PBEsol run on scandium tantalate [P-4m2] finished: hole mass (harmonic mean over directions) = 1.235 m_e
r2SCAN+D3(BJ) run on ordered Al₀.₅Ga₁.₅O₃ [R3], (0001)-plane biaxial strain: +1.5% finished: hole mass (harmonic mean over directions) = 1.630 m_e
PBE run on ordered GaTe₀.₂₅Se₀.₅S₀.₂₅, 2D slab finished: hole mass (harmonic mean over directions) = 0.223 m_e
PBE run on Ga₂AlBAs₄ [Pm] finished: hole mass (harmonic mean over directions) = 0.123 m_e